Task: estimate the r2SCAN meta-GGA result for ordered Sn0.2Si0.8 [Imma] (on the lattice of GeSi4).
Answer: mean distance to the nearest neighbour 2.341 Å and mean distance from the Sn site to its 4 nearest neighbours 2.571 Å